Calculated properties

r²SCAN gives CuRh<sub>2</sub> [P-3m1, trigonal] an unscreened plasma energy of the conduction electrons of 7.15 eV, a smallest eigenvalue of the unscreened plasma frequency tensor of 6.37 eV, a position of the lowest plasmon resonance of 22.32 eV, a plasmonic FOM (−Re ε/Im ε) at 633 nm of 0.97, a solar absorptance at zero transmittance of 21 % and a daylight transmission at 10 nm thickness of 15 %.
r2SCAN+rVV10 gives Cl<sub>2</sub>HTl [I4/mcm, tetragonal] a hole effective mass m<sub>h</sub>* in the (001) plane of 0.70 mₑ and a hole effective mass along c of 0.69 mₑ.
r²SCAN gives CaCd<sub>2</sub>O<sub>3</sub> [P-3m1, trigonal] an EFG V<sub>zz</sub> (Ca) of 0.20 ×10²¹ V/m², an EFG asymmetry parameter η at the Ca site of 0.00, an absolute value of eQV_zz/h at the calcium nucleus of 0.199 MHz, a highest Ca NQR frequency of 0.043 MHz, an EFG V<sub>zz</sub> (Cd) of 0.60 ×10²¹ V/m² and an EFG asymmetry parameter η at the Cd site of 0.00.
r2SCAN+rVV10 gives Ca<sub>2</sub>Se<sub>4</sub>Sn [Pnma, orthorhombic] a volume per atom of 30.0 Å³ per atom.
r2SCAN+rVV10 predicts that GeI<sub>8</sub>In<sub>2</sub> [C2/m, monoclinic] has an average Bader volume of In of 21.5 Å³, an average Bader volume of Ge of 19.4 Å³ and an average Bader volume of I of 49.0 Å³.
r²SCAN gives Cs<sub>2</sub>H<sub>3</sub>Li [Cmcm, orthorhombic] a volume per atom of 24.2 Å³ per atom.
r²SCAN predicts that IrKO<sub>6</sub>Pb<sub>2</sub> [Pnnm, orthorhombic] has a largest local spin moment inside an integration sphere of 0.62 μB and a min E(other magnetic orders) − min E(altermagnetic orders) of -4.2 meV per magnetic atom.
r²SCAN predicts that AlLaS<sub>3</sub> [P2<sub>1</sub>/c, monoclinic] has a volume per atom of 23.8 Å³ per atom.